Calculated properties

DFT (r2SCAN) run on Cu2MgSnSe4 in I-42m finished: density = 5.065 g/cm³, mean distance to the nearest neighbour = 2.461 Å, lattice constant a = 5.799 Å, lattice constant c = 11.42 Å, mean distance from the Mg site to its 4 nearest neighbours = 2.585 Å [experiment: density 5.197 g/cm³ (tetragonal, polycrystal, calculated from X-ray cell), a = 5.721, c = 11.435 Å (tetragonal)]
DFT (r2SCAN) run on AgMg2GaO4 in #121 finished: density = 4.771 g/cm³, mean distance to the nearest neighbour = 1.944 Å, lattice constant a = 4.832 Å, lattice constant c = 8.651 Å, mean distance from the Mg site to its 4 nearest neighbours = 1.992 Å
DFT (r2SCAN) run on PbZn3SSe3 in #25 finished: density = 5.535 g/cm³, mean distance to the nearest neighbour = 2.491 Å, lattice constant a = 4.036 Å, lattice constant b = 8.883 Å, lattice constant c = 5.626 Å, mean distance from the Zn site to its 4 nearest neighbours = 2.453 Å
DFT (r2SCAN) run on InAl2BSb4 in R3m finished: density = 4.928 g/cm³, mean distance to the nearest neighbour = 2.552 Å, lattice constant a = 4.282 Å, lattice constant c = 42.44 Å, mean distance from the Sb site to its first shell of neighbours = 2.613 Å
DFT (r2SCAN) run on AgCu2Zn4 in #139 finished: density = 8.420 g/cm³, mean distance to the nearest neighbour = 2.532 Å, lattice constant a = 6.280 Å, lattice constant c = 4.965 Å, mean distance from the Ag site to its 20 nearest neighbours = 3.105 Å
DFT (r2SCAN) run on CdHgZn6Se8 in P3m1 finished: density = 5.724 g/cm³, mean distance to the nearest neighbour = 2.485 Å, lattice constant a = 4.074 Å, lattice constant c = 26.99 Å, mean distance from the Se site to its 4 nearest neighbours = 2.510 Å
DFT (r2SCAN) run on CuInZrSe3 in #11 finished: density = 5.718 g/cm³, mean distance to the nearest neighbour = 2.652 Å, lattice constant a = 8.728 Å, lattice constant b = 3.862 Å, lattice constant c = 9.295 Å, β of the conventional cell = 110.1 °
DFT (r2SCAN) run on InGa6As7 in #160 finished: density = 5.327 g/cm³, mean distance to the nearest neighbour = 2.462 Å, lattice constant a = 4.050 Å, lattice constant c = 69.62 Å, mean distance from the As site to its 4 nearest neighbours = 2.483 Å
DFT (r2SCAN) run on VTa in #129 finished: density = 12.23 g/cm³, mean distance to the nearest neighbour = 2.676 Å, lattice constant a = 3.136 Å, lattice constant c = 6.404 Å, mean distance from the Ta site to its 14 nearest neighbours = 2.953 Å
DFT (r2SCAN) run on AlGa in #8 finished: density = 3.631 g/cm³, lattice constant b = 7.085 Å, β of the conventional cell = 122.7 °, mean distance from Ga to its 6 nearest neighbours = 2.628 Å, mean distance from Al to its 6 nearest neighbours = 2.641 Å
DFT (r2SCAN) run on LaPdIrGe2 in #119 finished: density = 10.10 g/cm³, mean distance to the nearest neighbour = 2.662 Å, lattice constant a = 4.294 Å, lattice constant c = 10.39 Å, mean distance from the Pd site to its 4 nearest neighbours = 2.500 Å
DFT (r2SCAN) run on Sr3BaS4 in #221 finished: density = 3.766 g/cm³, mean distance to the nearest neighbour = 3.077 Å, lattice constant a = 6.153 Å, mean distance from the Ba site to its 6 nearest neighbours = 3.077 Å